Crystal; System; Theory; Remark; E_TS relative to isolated DB⁰ + H₂(g) + h⁺ at the GaN VBM [eV]
N dangling bond (backed by three Ga) near the interface of Al₂O₃ on GaN(0001); 1.1 Å into the GaN from interface 2, the N face, (000-1), of GaN against Al2O3, total charge +1, reaction: among the atoms of N-H + H on an anion, a step that breaks N-H and O-H and forms N-H, Al-O and O-H; HSE; "one path at one site in one model; a more direct path may be much lower; not checked against measurements"; -3.05
dangling bond on an N atom bonded to three Ga, near Si₃N₄/polar-GaN interfaces; 0.8 Å into the GaN from interface 2, the N face, (000-1), of GaN against Si3N4, total charge +1, reaction: N-H + H on an anion → bare N + H2; HSE; "one path at one site in one model; more than one step, with one saddle converged; a lower spin state wasn't relaxed; not checked against measurements"; -0.08